Relaxed structures from a DFT study of an As vacancy near the interface of Al2O3 on cation-terminated In0.5Ga0.5As(001)

They can include metastable forms and reference structures, such as a clean host or a free molecule. Learned potentials proposed many of the starting structures, and made any amorphous part.

A periodic cell (Al58As47Ga28H2In28O98, charge -2, net moment 1 μB), relaxed in r2SCAN:
261
Lattice="11.849 0 0 0 11.7451 0 0.4268 0.5867 31.418" pbc="T T T"
In 6.6 5.543 0.021
In 0.446 0.139 0.064
Ga 9.132 3.145 0.093
O 7.899 10.634 0.123
Ga 2.649 3.435 0.335
In 11.4 6.631 0.319
In 6.152 0.094 0.455
Ga 2.901 9.206 0.887
Ga 8.96 9.302 0.903
As 4.245 4.957 1.563
As 7.606 1.897 1.665
As 10.208 4.754 1.7
As 1.629 1.731 1.838
As 7.45 7.579 1.771
As 1.474 7.575 1.898
As 10.511 10.86 1.899
As 4.401 10.705 2.018
In 5.817 3.414 3.01
Ga 8.967 0.441 3.246
In 11.851 3.272 3.168
Ga 8.81 6.186 3.244
Ga 2.974 6.152 3.28
In 5.984 9.065 3.341
Ga 2.975 0.438 3.407
In 11.883 9.244 3.381
As 4.42 1.907 4.73
As 1.593 4.702 4.721
As 7.443 4.704 4.669
As 10.246 7.665 4.698
As 7.593 10.65 4.692
As 10.251 1.902 4.759
As 4.271 7.701 4.767
As 1.633 10.702 4.858
In 5.986 0.362 6.176
Ga 2.946 3.261 6.201
Ga 8.834 3.308 6.188
In 5.949 6.239 6.168
In 11.827 6.172 6.165
Ga 2.998 9.224 6.246
Ga 8.922 9.166 6.169
In 11.86 0.477 6.303
As 10.201 4.747 7.627
As 1.564 7.725 7.624
As 7.54 7.717 7.647
As 7.546 1.807 7.702
As 4.379 4.695 7.656
As 10.294 10.602 7.662
As 4.357 10.695 7.699
As 1.574 1.98 7.818
Ga 3.269 6.491 8.797
Ga 8.953 0.325 9.136
Ga 8.973 6.283 9.108
In 5.974 9.2 9.125
Ga 2.983 0.43 9.171
In 5.963 3.253 9.222
In 11.8 9.105 9.218
In 11.901 3.662 9.349
As 10.373 1.789 10.546
As 7.651 4.73 10.575
As 4.422 7.611 10.602
As 1.641 10.595 10.567
As 7.6 10.589 10.616
As 4.255 1.924 10.701
As 10.465 7.431 10.702
In 0.68 5.296 11.694
In 5.973 0.377 12.028
Ga 9.026 3.226 12.032
Ga 2.927 9.028 11.99
Ga 9.023 8.997 11.973
In 11.924 0.315 12.082
In 6.063 6.116 12.097
Ga 2.813 3.526 12.169
As 1.604 7.413 13.344
As 4.399 10.466 13.34
As 10.506 4.639 13.446
As 7.647 1.797 13.495
As 10.329 10.471 13.467
As 1.69 1.781 13.555
As 4.497 4.658 13.593
As 7.691 7.586 13.556
Ga 3.09 11.948 14.765
Ga 3.085 6.158 14.906
In 11.857 8.881 14.903
In 6.012 9.113 14.874
Ga 9.011 12.002 14.87
Ga 9.131 6.062 14.974
In 6.051 3.177 15.057
In 11.916 3.167 15.104
As 1.612 10.602 16.17
As 4.522 1.446 16.326
As 7.48 10.74 16.294
As 1.797 4.686 16.445
As 4.532 7.552 16.391
As 10.386 1.526 16.507
As 7.772 4.532 16.511
As 10.434 7.434 16.64
Ga 2.929 9.026 17.41
Ga 8.799 9.097 17.468
Ga 3.09 2.898 17.599
In 6.486 6.412 17.755
In 0.468 0.431 17.994
Ga 8.935 2.792 18.002
O 1.574 7.96 18.171
In 6.109 0.382 18.251
In 0.537 6.149 18.251
O 7.431 8.137 18.375
O 1.654 2.089 18.569
O 7.88 1.477 18.919
O 4.362 3.314 18.929
H 9.707 3.643 19.046
O 2.831 10.013 19.089
O 8.79 10.145 19.111
O 3.412 6.009 19.506
O 4.373 0.678 19.602
Al 1.387 8.955 19.588
O 0.775 4.608 19.749
Al 7.261 9.277 19.733
O 5.757 10.214 19.665
Al 4.623 4.825 19.761
O 6.115 5.815 19.766
O 11.538 9.32 19.831
O 11.705 11.745 19.947
Al 1.197 2.935 20.046
Al 10.235 10.627 20.112
Al 4.078 10.764 20.133
O 11.847 6.955 20.478
Al 4.415 2.233 20.554
Al 8.061 1.458 20.73
O 11.518 2.485 20.807
O 6.32 2.189 20.886
Al 3.151 6.802 20.987
O 2.318 8.31 20.953
O 9.626 0.478 21.106
O 2.643 2.916 21.075
Al 0.519 5.5 21.229
O 7.251 8.193 21.178
Al 6.25 6.699 21.333
Al 11.056 8.329 21.334
O 4.803 4.015 21.356
O 9.641 9.538 21.414
O 8.617 3.081 21.489
Al 11.477 0.827 21.617
O 3.249 10.604 21.803
Al 10.349 3.268 21.925
Al 6.754 3.674 21.89
O 7.392 11.905 21.9
O 2.181 5.647 21.985
O 4.607 6.921 21.976
O 4.352 1.199 22.163
O 11.02 4.891 22.216
O 6.981 5.424 22.334
O 1.302 0.902 22.376
Al 3.124 4.063 22.423
O 9.943 7.377 22.463
Al 8.54 8.539 22.485
O 0.386 9.038 22.523
Al 2.205 9.237 22.47
Al 6.035 1.076 22.585
Al 9.029 11.467 22.788
Al 2.929 12.098 22.806
O 10.911 11.424 23.026
O 11.064 2.297 23.232
O 6.572 2.681 23.341
Al 10.341 6.009 23.471
O 1.657 3.728 23.599
O 2.928 8.084 23.635
O 4.211 4.737 23.685
O 8.588 9.945 23.664
Al 1.094 2.038 23.781
Al 3.851 6.542 23.793
O 7.644 7.665 23.817
Al 11.851 10.207 23.821
O 8.881 1.147 23.927
Al 7.34 5.961 24.018
O 1.835 10.313 24.073
O 9.008 5.145 24.201
O 2.848 1.278 24.345
O 11.804 6.335 24.438
O 6.214 12.182 24.351
Al 7.375 1.754 24.582
Al 1.236 5.081 24.728
O 5.311 6.785 24.743
Al 10.365 1.643 24.875
Al 8.207 8.913 25.092
Al 2.443 8.961 25.101
O 12.142 1.406 25.214
Al 5.086 4.664 25.244
O 6.854 4.77 25.226
O 11.059 9.528 25.236
O 2.682 5.917 25.251
O 6.38 9.517 25.377
O 9.511 7.534 25.544
O 10.293 3.326 25.749
Al 8.595 4.112 25.676
Al 11.446 7.744 25.707
Al 6.104 11.202 25.829
Al 3.736 1.459 25.876
Al 5.425 8.135 25.904
O 7.877 2.495 26.045
O 4.675 3.023 25.954
O 1.284 8.291 26.211
O 3.763 8.741 26.224
O 9.79 12.2 26.238
O 1.08 4.28 26.305
O 4.602 11.785 26.513
O 8.617 9.67 26.689
Al 10.318 10.473 26.705
Al 0.78 1.021 26.834
O 4.583 5.35 26.919
Al 2.661 5.092 27.032
O 2.433 1.48 27.11
Al 11.456 3.645 27.081
Al 9.417 6.636 27.059
O 11.182 6.562 27.066
O 6.607 7.453 27.078
O 12.133 11.147 27.064
O 8.796 5.009 27.211
O 6.976 12.023 27.176
Al 8.504 1.218 27.329
Al 2.63 8.081 27.615
Al 4.914 3.643 27.733
O 11.587 2.045 27.845
O 1.942 6.435 27.99
Al 7.639 8.814 28.04
O 3.157 3.793 28.203
Al 5.655 6.312 28.15
O 10.836 9.439 28.225
Al 5.444 12.067 28.347
O 6.352 4.572 28.442
O 4.19 7.544 28.417
O 6.052 9.692 28.435
O 4.949 2.063 28.453
O 8.914 2.602 28.47
Al 12.132 6.195 28.483
O 8.889 7.451 28.46
Al 12.224 10.409 28.638
Al 8.111 4.161 28.669
O 11.779 4.475 28.676
O 1.975 9.51 28.698
Al 3.114 1.941 28.753
O 9.262 11.997 28.785
O 3.737 11.877 29.126
Al 10.548 1.424 29.197
Al 5.208 8.543 29.458
Al 9.993 8.466 29.482
O 8.431 9.485 29.521
O 6.219 7.101 29.741
O 11.45 7.188 29.704
O 11.755 11.775 29.712
Al 3.039 10.465 29.773
Al 8.099 11.148 29.793
O 6.543 12.018 29.819
O 1.75 2.127 29.901
Al 0.664 3.526 30.026
O 8.536 4.694 30.297
O 10.928 2.651 30.567
O 4.182 9.37 30.607
H 4.103 3.342 30.775
O 1.465 4.683 31.058
O 10.428 8.824 31.205
O 2.141 10.807 31.242

A periodic cell (Al58As47Ga28H2In28O98, charge -1), relaxed in r2SCAN:
261
Lattice="11.849 0 0 0 11.7451 0 0.4268 0.5867 31.418" pbc="T T T"
In 6.526 5.652 0.032
In 0.465 0.134 0.075
Ga 9.089 3.154 0.11
O 7.876 10.615 0.135
Ga 2.657 3.349 0.259
In 11.425 6.634 0.29
In 6.135 0.088 0.464
Ga 2.912 9.202 0.874
Ga 8.975 9.301 0.865
As 4.362 4.794 1.52
As 7.636 1.847 1.675
As 10.248 4.738 1.672
As 1.671 1.707 1.838
As 7.524 7.504 1.756
As 1.531 7.525 1.862
As 10.542 10.816 1.895
As 4.418 10.671 2.022
In 5.888 3.31 3.087
Ga 9.021 0.405 3.248
In 11.88 3.242 3.154
Ga 3.092 6.133 3.212
Ga 8.877 6.115 3.257
In 6.001 9.008 3.307
Ga 3.001 0.398 3.416
In 0.078 9.184 3.366
As 1.681 4.673 4.642
As 7.633 10.588 4.645
As 7.492 4.668 4.683
As 10.289 7.619 4.685
As 4.447 1.842 4.752
As 10.293 1.872 4.753
As 4.323 7.651 4.754
As 1.654 10.658 4.845
In 11.902 6.124 6.128
In 6.035 0.29 6.172
Ga 2.978 3.234 6.19
Ga 8.883 3.271 6.2
In 5.996 6.199 6.181
Ga 8.961 9.125 6.158
Ga 3.025 9.187 6.232
In 11.894 0.439 6.306
As 4.41 4.662 7.645
As 10.267 4.714 7.606
As 1.598 7.69 7.605
As 7.579 7.691 7.639
As 10.32 10.568 7.649
As 7.581 1.764 7.685
As 4.39 10.646 7.685
As 1.603 1.956 7.801
Ga 3.308 6.467 8.789
Ga 8.982 0.291 9.138
Ga 9.021 6.249 9.089
In 6.003 9.162 9.131
Ga 3.013 0.402 9.153
In 5.992 3.211 9.213
In 11.83 9.071 9.209
In 11.948 3.642 9.365
As 10.4 1.763 10.532
As 7.684 4.701 10.545
As 1.665 10.572 10.547
As 4.445 7.58 10.6
As 7.623 10.561 10.611
As 4.276 1.896 10.689
As 10.497 7.398 10.693
In 0.708 5.282 11.727
In 5.995 0.352 12.029
Ga 9.049 3.199 12.021
Ga 2.947 9.011 11.984
Ga 9.048 8.968 11.971
In 11.945 0.289 12.074
In 6.096 6.082 12.086
Ga 2.834 3.501 12.174
As 1.622 7.406 13.345
As 4.416 10.447 13.336
As 10.516 4.617 13.442
As 7.662 1.781 13.486
As 7.707 7.563 13.547
As 10.347 10.45 13.458
As 1.701 1.759 13.55
As 4.519 4.64 13.586
Ga 3.106 11.93 14.763
Ga 3.103 6.144 14.902
In 11.868 8.869 14.91
In 6.027 9.092 14.872
Ga 9.022 11.981 14.862
Ga 9.142 6.044 14.974
In 11.924 3.147 15.105
In 6.064 3.155 15.059
As 1.621 10.595 16.167
As 4.524 1.436 16.33
As 7.483 10.732 16.286
As 1.803 4.676 16.436
As 4.54 7.54 16.391
As 10.386 1.509 16.503
As 7.779 4.519 16.509
As 10.438 7.423 16.637
Ga 2.933 9.017 17.412
Ga 8.799 9.09 17.466
Ga 3.088 2.891 17.602
In 6.493 6.399 17.758
In 0.473 0.425 17.99
Ga 8.934 2.776 18.001
In 0.546 6.142 18.245
O 1.57 7.959 18.166
In 6.104 0.374 18.257
O 7.429 8.132 18.372
O 1.645 2.09 18.571
O 7.866 1.476 18.923
O 4.354 3.317 18.932
H 9.712 3.622 19.043
O 2.825 10.013 19.085
O 8.779 10.147 19.102
O 3.394 6.012 19.503
O 4.365 0.685 19.61
Al 1.374 8.956 19.582
O 0.757 4.61 19.748
Al 7.252 9.277 19.726
O 5.75 10.221 19.656
Al 4.607 4.83 19.761
O 6.102 5.818 19.768
O 11.527 9.326 19.823
O 11.691 11.751 19.94
Al 1.184 2.939 20.048
Al 10.22 10.631 20.105
Al 4.067 10.77 20.132
O 11.838 6.963 20.476
Al 4.405 2.24 20.56
Al 8.046 1.47 20.735
O 11.508 2.49 20.822
O 6.307 2.203 20.895
Al 3.134 6.809 20.983
O 2.305 8.318 20.951
O 9.611 0.487 21.104
O 2.63 2.923 21.077
Al 0.502 5.507 21.227
O 7.236 8.202 21.177
Al 6.235 6.708 21.333
Al 11.042 8.336 21.329
O 4.787 4.026 21.36
O 9.629 9.543 21.407
O 8.603 3.093 21.494
Al 11.466 0.825 21.603
O 3.232 10.62 21.801
Al 10.334 3.277 21.932
Al 6.744 3.689 21.894
O 7.38 11.928 21.917
O 2.165 5.657 21.985
O 4.591 6.931 21.973
O 4.338 1.214 22.175
O 11.001 4.903 22.216
O 6.968 5.44 22.343
O 1.281 0.917 22.384
Al 3.11 4.073 22.421
O 9.926 7.389 22.465
Al 8.527 8.554 22.482
O 0.371 9.052 22.519
Al 2.19 9.251 22.464
Al 6.021 1.097 22.598
Al 9.016 11.492 22.794
Al 2.911 12.113 22.81
O 10.898 11.445 23.023
O 11.042 2.335 23.262
O 6.559 2.704 23.351
Al 10.321 6.019 23.468
O 1.643 3.741 23.602
O 2.913 8.099 23.631
O 4.194 4.752 23.686
O 8.58 9.964 23.66
Al 1.064 2.057 23.783
Al 3.836 6.558 23.781
O 7.628 7.689 23.823
Al 11.836 10.224 23.812
O 8.87 1.163 23.947
Al 7.319 5.984 24.025
O 1.818 10.328 24.07
O 8.989 5.174 24.23
O 6.2 0.466 24.372
O 2.826 1.285 24.355
O 11.781 6.354 24.438
Al 7.364 1.78 24.592
Al 1.214 5.099 24.72
O 5.295 6.808 24.735
Al 10.342 1.682 24.897
Al 8.195 8.942 25.087
Al 2.425 8.975 25.094
O 12.119 1.448 25.233
Al 5.065 4.676 25.239
O 6.83 4.798 25.242
O 2.659 5.935 25.247
O 11.044 9.556 25.234
O 6.37 9.548 25.385
O 9.49 7.568 25.556
Al 8.561 4.146 25.709
Al 11.423 7.766 25.7
O 10.259 3.36 25.788
Al 6.1 11.232 25.849
Al 3.717 1.474 25.878
Al 5.413 8.16 25.887
O 4.648 3.043 25.963
O 7.852 2.524 26.061
O 1.265 8.311 26.212
O 3.747 8.757 26.221
O 9.771 0.501 26.276
O 1.056 4.304 26.308
O 4.595 11.814 26.537
O 8.605 9.705 26.687
Al 10.304 10.508 26.694
Al 0.763 1.051 26.842
O 4.553 5.373 26.909
Al 2.638 5.112 27.016
O 2.416 1.5 27.121
Al 11.44 3.669 27.093
O 11.157 6.574 27.058
Al 9.392 6.659 27.06
O 6.58 7.482 27.086
O 12.119 11.177 27.065
O 6.967 12.054 27.207
O 8.74 5.049 27.255
Al 8.479 1.283 27.368
Al 2.615 8.101 27.603
Al 4.877 3.672 27.734
O 11.568 2.071 27.871
O 1.932 6.457 27.984
Al 7.634 8.849 28.03
Al 5.61 6.344 28.136
O 3.123 3.819 28.208
O 10.828 9.462 28.215
O 4.173 7.568 28.424
O 6.055 9.722 28.439
Al 5.429 12.109 28.353
O 4.931 2.099 28.467
O 8.809 2.675 28.534
O 6.283 4.624 28.479
Al 12.122 6.215 28.459
O 8.871 7.474 28.468
Al 12.22 10.422 28.626
Al 8.027 4.23 28.725
O 11.76 4.502 28.687
O 1.969 9.53 28.695
Al 3.096 1.966 28.758
O 9.247 12.061 28.827
O 3.721 11.91 29.143
Al 10.575 1.416 29.234
Al 5.199 8.579 29.441
Al 9.992 8.488 29.465
O 8.436 9.516 29.515
O 11.443 7.198 29.688
O 11.761 11.78 29.725
O 6.197 7.13 29.75
Al 3.031 10.485 29.769
Al 8.08 11.174 29.794
O 6.523 12.037 29.835
O 1.728 2.144 29.915
Al 0.643 3.547 30.027
O 8.331 4.765 30.436
O 10.895 2.689 30.572
O 4.184 9.395 30.597
H 4.12 3.279 30.706
O 1.485 4.676 31.063
O 10.45 8.832 31.185
O 2.14 10.8 31.25

A periodic cell (Al58As47Ga28H2In28O98, net moment 1 μB), relaxed in r2SCAN:
261
Lattice="11.849 0 0 0 11.7451 0 0.4268 0.5867 31.418" pbc="T T T"
In 6.533 5.652 0.031
In 0.478 0.136 0.07
Ga 9.108 3.161 0.108
O 7.89 10.621 0.139
Ga 2.676 3.345 0.251
In 11.439 6.653 0.291
In 6.151 0.096 0.466
Ga 2.926 9.206 0.874
Ga 8.99 9.308 0.867
As 4.396 4.777 1.543
As 7.659 1.852 1.682
As 10.271 4.748 1.671
As 1.691 1.709 1.833
As 7.545 7.501 1.756
As 1.549 7.532 1.874
As 10.561 10.82 1.9
As 4.434 10.677 2.024
In 0.072 3.269 3.14
In 5.945 3.319 3.121
Ga 9.044 0.414 3.248
Ga 3.112 6.128 3.211
Ga 8.898 6.115 3.259
In 6.017 9.006 3.293
Ga 3.02 0.409 3.413
In 0.104 9.202 3.378
As 7.649 10.59 4.636
As 10.336 1.895 4.74
As 1.71 4.677 4.664
As 7.552 4.678 4.739
As 4.343 7.649 4.745
As 10.312 7.619 4.686
As 4.463 1.854 4.758
As 1.686 10.676 4.863
In 6.054 0.297 6.149
In 0.103 6.171 6.133
Ga 8.977 9.126 6.135
Ga 3.049 3.269 6.22
Ga 8.974 3.277 6.233
In 5.97 6.184 6.195
Ga 3.041 9.157 6.229
In 11.921 0.47 6.29
As 1.666 7.667 7.622
As 7.592 7.681 7.612
As 10.324 10.605 7.615
As 7.613 1.77 7.664
As 4.369 4.736 7.698
As 10.397 4.716 7.682
As 4.424 10.624 7.657
As 1.648 1.968 7.83
Ga 9 6.221 9.04
Ga 3.004 0.318 9.104
Ga 8.999 0.309 9.113
In 6.033 3.288 9.105
In 6.002 9.121 9.115
In 11.888 9.107 9.075
Ga 2.933 6.175 9.152
In 0.197 3.59 9.485
As 7.682 4.716 10.546
As 4.427 7.585 10.55
As 1.671 10.544 10.545
As 4.458 1.738 10.551
As 10.386 1.779 10.557
As 10.408 7.547 10.57
As 7.67 10.524 10.563
In 0.283 5.741 11.601
In 11.911 0.236 12.021
In 6.092 0.251 12.04
Ga 9.024 3.219 12.031
In 6.08 6.159 12.012
Ga 3 8.996 11.96
Ga 9.008 8.999 12.022
Ga 3.291 2.928 12.292
As 1.612 7.433 13.334
As 4.389 10.474 13.342
As 1.614 1.75 13.536
As 7.647 1.794 13.49
As 4.464 4.67 13.486
As 10.44 4.677 13.458
As 10.331 10.461 13.486
As 7.667 7.574 13.564
Ga 3.082 11.942 14.778
Ga 3.019 6.106 14.893
In 11.831 8.855 14.931
In 5.997 9.122 14.881
Ga 9.008 12.011 14.883
In 6.002 3.157 15.028
Ga 9.067 6.052 15.009
In 11.901 3.251 15.103
As 1.583 10.607 16.16
As 4.497 1.444 16.329
As 4.497 7.532 16.343
As 7.467 10.751 16.294
As 10.382 1.565 16.481
As 7.686 4.535 16.501
As 1.778 4.695 16.481
As 10.398 7.415 16.653
Ga 2.911 9.021 17.394
Ga 8.775 9.098 17.473
Ga 3.075 2.893 17.619
In 6.43 6.426 17.769
In 0.439 0.449 17.99
Ga 8.893 2.8 17.992
O 1.542 7.98 18.152
In 6.1 0.379 18.276
In 0.499 6.175 18.298
O 7.391 8.149 18.364
O 1.629 2.096 18.57
O 7.866 1.484 18.916
O 4.348 3.323 18.927
H 9.661 3.69 19.005
O 2.831 10.016 19.064
O 8.769 10.15 19.099
O 3.387 6.017 19.495
O 4.355 0.694 19.591
Al 1.375 8.979 19.576
Al 7.243 9.283 19.736
O 5.747 10.239 19.654
O 0.75 4.609 19.751
Al 4.596 4.832 19.769
O 6.089 5.824 19.77
O 11.525 9.329 19.823
O 11.679 11.757 19.93
Al 1.174 2.938 20.057
Al 10.212 10.633 20.11
Al 4.06 10.778 20.129
O 11.815 6.949 20.459
Al 4.402 2.24 20.567
Al 8.04 1.471 20.739
O 11.491 2.493 20.813
O 6.303 2.203 20.886
O 2.293 8.317 20.936
Al 3.126 6.809 20.981
O 9.603 0.483 21.1
O 2.626 2.923 21.075
Al 0.491 5.502 21.237
O 7.228 8.202 21.176
Al 6.228 6.708 21.341
Al 11.035 8.333 21.326
O 4.779 4.022 21.36
O 9.619 9.532 21.395
O 8.598 3.093 21.49
Al 11.456 0.834 21.614
O 3.219 10.616 21.783
Al 10.326 3.279 21.938
Al 6.74 3.686 21.897
O 7.374 11.925 21.914
O 2.155 5.656 21.978
O 4.582 6.928 21.969
O 4.335 1.195 22.165
O 10.992 4.903 22.224
O 6.959 5.437 22.344
O 1.278 0.919 22.377
Al 3.101 4.074 22.425
O 9.926 7.386 22.462
Al 8.524 8.55 22.483
O 0.367 9.044 22.514
Al 2.185 9.245 22.458
Al 6.015 1.086 22.607
Al 9.01 11.492 22.799
Al 2.902 12.102 22.811
O 10.894 11.435 23.011
O 11.04 2.32 23.25
O 6.552 2.695 23.349
Al 10.312 6.023 23.48
O 1.636 3.743 23.599
O 2.911 8.098 23.624
O 4.191 4.75 23.686
O 8.581 9.962 23.657
Al 1.067 2.055 23.784
Al 3.835 6.557 23.791
O 7.63 7.687 23.821
Al 11.834 10.22 23.807
O 8.868 1.165 23.945
Al 7.303 5.987 24.032
O 1.821 10.33 24.055
O 8.979 5.174 24.23
O 6.201 0.461 24.374
O 2.826 1.284 24.351
O 11.781 6.356 24.438
Al 7.361 1.779 24.597
Al 1.213 5.102 24.724
O 5.306 6.808 24.726
Al 10.339 1.683 24.901
Al 8.2 8.941 25.089
Al 2.429 8.977 25.089
O 12.118 1.447 25.23
Al 5.062 4.66 25.24
O 6.825 4.788 25.242
O 2.66 5.938 25.243
O 11.046 9.557 25.232
O 6.377 9.546 25.385
O 9.494 7.566 25.552
Al 8.561 4.146 25.711
Al 11.427 7.768 25.702
O 10.263 3.363 25.784
Al 3.717 1.466 25.879
Al 5.42 8.158 25.886
Al 6.102 11.227 25.855
O 4.649 3.033 25.963
O 7.856 2.522 26.063
O 1.269 8.316 26.207
O 3.752 8.754 26.213
O 9.772 0.502 26.275
O 1.06 4.305 26.308
O 4.596 11.808 26.538
O 8.611 9.704 26.688
Al 10.308 10.509 26.695
Al 0.763 1.052 26.841
O 4.555 5.368 26.906
Al 2.642 5.111 27.02
O 2.417 1.496 27.12
Al 11.443 3.673 27.094
O 11.16 6.575 27.059
Al 9.395 6.66 27.06
O 6.586 7.479 27.084
O 12.12 11.178 27.064
O 6.97 12.054 27.209
O 8.742 5.049 27.255
Al 8.482 1.282 27.371
Al 2.62 8.103 27.599
Al 4.88 3.669 27.736
O 11.572 2.074 27.871
O 1.937 6.459 27.981
Al 7.642 8.849 28.032
Al 5.615 6.341 28.134
O 3.126 3.816 28.208
O 10.833 9.462 28.214
O 4.18 7.569 28.418
O 6.062 9.721 28.439
Al 5.435 12.107 28.358
O 4.935 2.096 28.469
O 8.815 2.675 28.537
O 6.286 4.622 28.479
Al 12.127 6.219 28.461
O 8.877 7.475 28.469
Al 12.226 10.423 28.625
Al 8.031 4.23 28.726
O 11.769 4.505 28.69
O 1.974 9.53 28.694
Al 3.101 1.961 28.756
O 9.254 12.061 28.827
O 3.727 11.907 29.145
Al 10.58 1.419 29.234
Al 5.204 8.577 29.439
Al 10 8.49 29.466
O 8.442 9.515 29.52
O 11.449 7.201 29.692
O 11.769 11.782 29.725
O 6.2 7.126 29.751
Al 3.036 10.482 29.769
Al 8.089 11.174 29.798
O 6.531 12.037 29.841
O 1.741 2.146 29.92
Al 0.656 3.552 30.027
O 8.339 4.765 30.44
O 10.906 2.692 30.574
O 4.191 9.393 30.598
H 4.149 3.298 30.698
O 1.504 4.676 31.067
O 10.465 8.844 31.184
O 2.148 10.799 31.253
